compound  symmetry  theory  result
MnZrP  No. 62  r2SCAN  electron occupation of the 4d subshell per zirconium atom 3.3; Zr 4d-band center vs. E_F (occupied states) -2.91 eV; electron occupation of the 3d subshell per manganese atom 5.9; Mn 3d-band center vs. E_F (occupied states) -2.31 eV; electron occupation of the 3p subshell per phosphorus atom 3.8; P 3p-band center vs. E_F (occupied states) -4.89 eV
SrRbPO4  No. 11  r2SCAN  heat of formation -2.84 eV/atom
SnCrBa2O6  No. 139  HSE06  calculated min. direct gap 2.19 eV; calculated E_gap with SO coupling 2.15 eV
K3MnN3  C2/m  r2SCAN  heat of formation -0.31 eV/atom